Calculated properties

When an In atom (neighbours O at 2.11, 2.19, 2.20, 2.20, 2.21 and 2.62 Å; nearest metal Zn at 3.09 Å; 4.89 Å from the defect) at an O vacancy (charge +1; the missing O was bonded to 2 In and 2 Zn; nearest metals In at 2.3 Å, In at 2.3 Å, Zn at 2.7 Å, Zn at 3.1 Å and In at 3.7 Å) in non-crystalline In–Ga–Zn oxide with [In]:[Ga]:[Zn] = 2:1:2 is calculated with HSE06 on r2SCAN geometries (remark: not checked against measurements; a learned potential made the glass; it may ionize in a larger cell; this method's Ga and In couplings were 30 to 70% too small in two measured radicals; the isotropic part lacks core polarization; this form is never the stable one in HSE06), the a_iso(¹¹⁵In) is 285 MHz, the ¹¹⁵In HFCC (smallest-magnitude principal component) is 282 MHz, the intermediate-magnitude principal value of the ¹¹⁵In hyperfine tensor is 282 MHz and the ¹¹⁵In hyperfine coupling tensor principal component (largest in magnitude) is 291 MHz.
When the gas-phase fragmentation of precursor ion Si2HCl5⁺ to product ion SiCl3⁺ and neutral SiHCl2 (parent molecule: pentachlorodisilane) is calculated with ωB97M-V//ωB97X-D3(BJ) (remark: not checked against measurements), the fragmentation energy at 0 K is 1.37 eV.
When Na/1H-WS2 free-standing monolayer with a four-S vacancy cluster made of two adjacent empty columns (one Na atom) (where it lands) is calculated with r2SCAN+rVV10, the Bader effective charge of Na, positive for electron loss is 0.89 e, the Hirshfeld atomic spin moment, Na is 0.00 Bohr magnetons, the net magnetic moment (spin) is 1 Bohr magnetons and the closest Na–W distance is 3.25 Å.
When O⁻ formation from gas-phase NbO2Cl⁻ by neutral loss of NbOCl is calculated with ωB97M-V//ωB97X-D3(BJ) (remark: not checked against measurements; unsure, as CCSD(T) disagrees), the fragmentation energy at 0 K is 7.57 eV.
We ran r2SCAN on an O atom (bonded to 2 In, 1 Ga and 1 Zn; 2.97 Å from the defect) at an O vacancy (charge 0; the missing O was bonded to 1 In, 1 Ga and 2 Zn; nearest metals In at 1.5 Å, Zn at 2.2 Å, Zn at 2.3 Å, Ga at 2.7 Å and Zn at 3.5 Å) in non-crystalline In–Ga–Zn oxide with [In]:[Ga]:[Zn] = 1:1:2 (remark: not checked against measurements; a learned potential made the glass; with the core hole its sign may differ) and found that its initial-state contribution to the O 1s binding energy shift from the average over O atoms in the defect-free film is 0.33 eV and its initial-state ΔBE(O 1s) vs. the same atom without the defect is 0.04 eV.
When polar orthorhombic ZrO2 (space group 29) with cation-site Sc at 6.25% and compensating O vacancies on 1.56% of the O sublattice ((111) film at 0% biaxial strain, one quasi-random Zr30Sc2O63 cell, single domain, axis 1 the long one and 3 along the polarization as counted from fluorite) is calculated with LDA (remark: not checked against measurements), the effective thin-film piezoelectric coefficient d33,f (substrate-clamped, along the surface normal) is -1.08 pm/V.
We ran B3LYP-D4/C-PCM on the aqueous cleavage of the Si-Cl bond of SiCl3-Cl by water (helped by HF) (3 further explicit waters, etchant at 1 mol/L, associative path) (remark: this method missed its lab check) and found that its free-energy increase ΔG at 25 °C between the two states identified by ωB97M-V as setting the barrier is 46.6 kJ/mol.
When the band of the bend of OH bonded to two Sn (the lower in wavenumber of 2 such; 6 modes per cell) on hydroxylated rutile SnO2(110), with 4.7 terminal OH and 4.7 bridging OH per nm² (1.3 nm² cell) is calculated with rev-vdW-DF2 (remark: such values missed their lab check in r2SCAN+rVV10), the intensity-weighted mean harmonic frequency is 1049 cm⁻¹.
We ran HSE06 ΔSCF on r2SCAN geometries on interstitial H in rhombohedral LaAlO3 (R-3c) (charge +1, atom: Al with 6 O at 1.81 to 2.07 Å, 2.0 Å from the defect) (remark: such values missed their lab check, which had only other elements) and found that its Al 2p binding energy shift with respect to the pristine bulk is 0.37 eV.
We ran r2SCAN+rVV10 on a free-standing (110)-cut slab of CaF₂-type CeO2 (Fm-3m) containing 8 cation planes (with 2 H2O taken up on each face per 42 Å² cell) (remark: the same calculation in HSE06 missed its lab check; sensitive to the arrangement of H; the k-mesh can miss a band edge) and found that its mean bulk-based ionization potential (IP) of the top and bottom surfaces is 5.77 eV.
When In2O3:W (Ia-3, 6.25% of In sites, [W] = 1.9×10²¹ cm⁻³) (periodic array of neutral dopants, site beside 6 O, at the undoped r2SCAN lattice, site symmetry 2, no spin-orbit coupling) is calculated with TASK on r2SCAN geometries (remark: not checked against measurements; another form is close in energy, and other methods may prefer it), the mean energy of the minority-spin W d level in the conduction band (above the valence band edge) is 5.96 eV, the bottom of the minority-spin W d level in the conduction band (above the valence band edge) is 5.27 eV, the top of the minority-spin W d level in the conduction band (above the valence band edge) is 6.68 eV, the minority-spin W d-level occupancy in the CB is 0.0 % and the share on W of the minority-spin W d level in the conduction band is 55 %.
We ran PBEsol on HSE06 geometries on antisite Ga on the As sublattice in AsGa (charge -1, spin 1/2, about C3v symmetry, nucleus: As with 4 Ga at 2.45 to 2.46 Å, 8.09 Å from the atom with the most spin, mean of 3 alike) (remark: the isotropic part lacks core polarization; in a test radical the isotropic part was over 25% off the all-electron value) and found that its ⁷⁵As isotropic hfcc is 11.5 MHz and its ⁷⁵As anisotropic hyperfine constant b (A∥ = a + 2b) is 6.14 MHz.
When the etch step HF(g) → F (on 1 In) + H (on 1 O) (HF splitting its H-F bond, starting over Zn and O) on amorphous InGaZnO4 with 6.9 OH per nm² (1.16 nm² cell) is calculated with HSE06-D3(BJ)//r2SCAN+rVV10 (remark: not checked against measurements; one patch of a glass that a learned potential made; the surface is metastable, as it has a lower form), the ΔE_ads before reaction (negative if bound) is -0.78 eV and the reaction energy with the separated reactants as the zero of energy is -0.74 eV.
We ran harmonic transition-state theory on rev-vdW-DF2 on the reaction Co(CH3CH(CH3)NCHCNCH(CH3)CH3)(iPr-dad)* → Co(iPr-dad)* + CH3CH(CH3)NCHCNCH(CH3)CH3* on Si-terminated CoSi2(111) (iPr-dad: 1,4-diisopropyl-1,4-diazabutadiene) (remark: this method missed its lab check on barriers; the barrier may be too low, as DFT didn't follow the whole path; the barrier may be far too high, as the path may not begin at the reactant's lowest pose; DFT didn't follow the whole path) and found that its lg(k_rev/s⁻¹) at 300 °C, site-normalised, unit coverages is -2.0.
We ran LAK + Boltzmann transport with a constant relaxation time on tetragonal CsCu4S3 (P4/mmm) (r2SCAN structure) (remark: the same calculation in r2SCAN missed its lab check on Hall coefficients for a constant mean free path; so anisotropic that a polycrystal's value can lie far from the mean) and found that its ordinary Hall coefficient R_0 at 295 K in a weak field parallel to a (negative for electron-like carriers) is 5.35 ×10⁻¹⁰ m³/C, its normal Hall coefficient at 295 K in a weak magnetic field parallel to c (negative for n-type conduction) is 6.51 ×10⁻¹⁰ m³/C and its direction-averaged ordinary low-field Hall coefficient R_H at 295 K (negative for electrons) is 5.74 ×10⁻¹⁰ m³/C.
We ran rev-vdW-DF2//r2SCAN+rVV10 on the reaction O-H* + CoCp2 → O-Co(C5H5)* + CpH (CoCp2 = bis(cyclopentadienyl)cobalt) at a full inhibitor layer of acetic acid (bound by AcOH + OH* → C2H3O2* + H2O; 3.4 per nm²), less one molecule per cell, on a-SiO2 with a surface OH coverage of 4.1 per nm² (1.45 nm² cell) (remark: not checked against measurements; its electronic state is in doubt; one patch of a glass that a learned potential made; the slab has a lower form) and found that its energy of the separated products relative to the separated reactants is 1.19 eV.
When an O vacancy with added F near the interface of HfO2 on Si(001) (0.3 Å into the amorphous HfO2 from interface 1, the upper (001) face of Si against HfO2) is calculated with HISS (remark: one site in one model; not checked against measurements), the E_bind of F (isolated-atom reference, positive = stable against loss of the atom), same charge +1 with and without the atom is 6.36 eV.
We ran r2SCAN on polar orthorhombic (Pca21) Hf0.5Zr0.5O2 with Ce on 18.8% of the cation sites (stress-free, one quasi-random Hf13Zr13Ce6O64 cell, uniform polarization reversal with the polar and spacer layers swapping roles) (remark: not checked against measurements) and found that its transition-state energy for polarization switching, relative to the initial polar state is 27.3 meV per formula unit, its end-point energy difference of the switching path (final minus initial) at fixed dopant arrangement is 1.7 meV per formula unit and its P_s along c (ΔP/2) is 43.1 μC/cm2.
We ran RPBE on a Mg-vacancy complex in hexagonal close-packed Ti (in the lowest form on its migration path) (remark: a rival form or path lies close; the same calculation in PBEsol missed its lab check) and found that its minimum principal component of the elastic dipole tensor (positive = expansive) is -3.4 eV, its P_2, elastic dipole tensor eigenvalue with P_1 ≤ P_2 ≤ P_3 (positive for expansion) is -1.3 eV and its P_1 (elastic dipole principal values ordered P_1 ≥ P_2 ≥ P_3, positive for dilatation of the crystal) is -1.2 eV.
We ran HSE06 + Boltzmann transport with a constant mean free path on orthorhombic Ge2Li7 (Cmmm) (r2SCAN structure, axes c < a < b) (remark: not checked against measurements) and found that its three-axis average of the transverse orbital MR at a field-mean free path product of 100 T nm is 0.98 %, its three-axis average of the transverse orbital MR at a field-mean free path product of 1000 T nm is 47 %, its longitudinal orbital MR (three-axis average, field × mean free path = 100 T nm) is 0.43 % and its longitudinal orbital MR (three-axis average, field × mean free path = 1000 T nm) is 21 %.
We ran PBEsol on the band of the S-C stretch of CH2 bonded to C and S (mixed with the skeletal bend at Mo bonded to 10 Mo and S; one mode per cell) at the reacting site after the step EtSH → SEt* + H* (EtSH dissociates at a bond to H) on Mo(110) with no preadsorbed species (1.1 nm² cell) (remark: not checked against measurements; the product may have lower forms) and found that its infrared intensity per cell for polarization perpendicular to the surface is 1.3 km/mol.
When the gas-phase dissociation 1,3-C4F6 → C2F3 + C2F3 (parent molecule: hexafluoro-1,3-butadiene) is calculated with ωB97M-V//ωB97X-D3(BJ) (remark: not checked against measurements), the energy required to break the bond at T = 0 K is 5.52 eV.
We ran r2SCAN on vacancy-mediated Ag diffusion in hexagonal NTa (P-6m2) (on N's site, paired with a vacancy of N) (remark: this method missed its lab check; may not be converged with the cell's size; an upper bound) and found that its activation energy of diffusion at a fixed vacancy concentration is 2.84 eV.
We ran binary-encounter-Bethe (BEB) theory on Hartree-Fock orbitals with an ωB97M-V threshold on gaseous nBuNH2 (name: butylamine) (remark: not checked against measurements) and found that its total electron impact ionisation cross-section at 70 eV is 13.2 Å², its total electron impact ionisation cross-section at 100 eV is 12.9 Å², its total electron impact ionisation cross-section at 200 eV is 10.3 Å², its total electron impact ionisation cross-section at 500 eV is 6.06 Å² and its total electron impact ionisation cross-section at 1000 eV is 3.68 Å².